2×1 reconstructed (001) surface of 3C-SiC covered with H, reaction SiCl2(g) + H* → SiHCl2* (insertion in a surface bond) at a surface Si atom, 1.52 nm² supercell; r2SCAN+rVV10; Si-Si bond length of the newly formed bond in the product: 2.38 angstrom; d_Si-H (new bond, final state): 1.47 angstrom
hydrogen-terminated Si(110) surface, reaction Si(SiH3)4(g) + H* → Si(SiH3)3* + SiH4(g) (exchange with a surface group; the two bonds swap partners) at a surface Si atom, cell area 1.25 nm²; r2SCAN+rVV10; length of the new Si-Si bond in the product: 2.38 Å